Simulation summary

Task: estimate the PBEsol ΔSCF on r²SCAN+rVV10 geometries result for a Cl atom (bonded to W, and to Ni of the surface) of intact adsorbed WOCl4 on pristine NiSi(010) in the Pnma setting with b as the smallest lattice parameter (coverage 0.89 × 10¹⁴ cm⁻²) (remark: not checked against measurements; the thin slab distorts; the surface is metastable, as it has a lower form; at best metastable, as a reacted form is lower).
Answer: core-level Cl 2p3/2 binding-energy shift (relative to Cl bonded to W in gaseous WOCl4, after adding the adsorbate-free surface's work function) -2.59 eV

Task: estimate the r²SCAN ΔSCF on r²SCAN+rVV10 geometries result for a Cl atom (bonded to Al; accepting an H bond from O; one of 3 alike) of intact adsorbed AlCl3 on am-Al2O3 with a surface OH concentration of 7.2 per nm² (coverage 0.90 × 10¹⁴ cm⁻²) (remark: not checked against measurements; one small patch, and a learned potential made the glass; the surface is metastable, as it has a lower form; a bond of the surface opens).
Answer: core-level Cl 2p3/2 binding-energy shift (relative to Cl bonded to Al in gaseous AlCl3) -2.18 eV, initial-state part of the Cl 2p3/2 shift (relative to Cl bonded to Al in gaseous AlCl3) -1.36 eV and final-state (screening) part of the Cl 2p3/2 shift (relative to Cl bonded to Al in gaseous AlCl3) -0.82 eV

Task: estimate the r²SCAN ΔSCF on r²SCAN+rVV10 geometries result for a Cl atom (in BCl2H5HfN3; bonded to B; one of 2 alike) of the adsorbed product of the step Hf-N-H* + BCl3 → Hf-N-BCl2* + HCl (earlier: HfCl4 binds at N-H and loses Cl as HCl, then NH3 replaces the grafted group's Cl with NH2, releasing HCl (three times)) on β-Si3N4(0001) termination carrying 6.0 NH2 + 6.0 NH per nm² (coverage 0.67 × 10¹⁴ cm⁻²) (remark: not checked against measurements; the product may have lower forms).
Answer: core-level Cl 2p3/2 binding-energy shift (relative to Cl bonded to B in gaseous BCl3) -4.68 eV, initial-state part of the Cl 2p3/2 shift (relative to Cl bonded to B in gaseous BCl3) -3.48 eV and final-state (screening) part of the Cl 2p3/2 shift (relative to Cl bonded to B in gaseous BCl3) -1.20 eV

Task: estimate the r²SCAN ΔSCF on r²SCAN+rVV10 geometries result for a Cl atom (bonded to Hf of the surface) of reacted SiCl2 (split into ClSi (on Hf and O) and Cl (on Hf)) on hydroxylated m-HfO2(-111) with terminal and bridging OH coverages of 2.3 and 2.3 nm⁻² (coverage 0.76 × 10¹⁴ cm⁻²) (remark: not checked against measurements; other products may be lower).
Answer: core-level Cl 2p3/2 binding-energy shift (relative to Cl bonded to Si in gaseous SiCl2) -3.27 eV, initial-state part of the Cl 2p3/2 shift (relative to Cl bonded to Si in gaseous SiCl2) -2.01 eV and final-state (screening) part of the Cl 2p3/2 shift (relative to Cl bonded to Si in gaseous SiCl2) -1.26 eV